Computed values

crystal; system; theory; remark; principal ²⁹Si hyperfine value (smallest in size) [MHz]; principal ²⁹Si hyperfine value (middle in size) [MHz]; principal ²⁹Si hyperfine value (largest in size) [MHz]
4H-SiC; silicon-site osmium, 4H polytype, charge +1, spin 1/2, on the quasi-cubic site of Si, about Cs symmetry, nucleus: Si with 4 C at 1.87 to 1.90 Å, 3.14 Å from the atom with the most spin, mean of 2 alike; HSE06 hybrid DFT; the isotropic part lacks core polarization; -21.4; -21.7; -31.8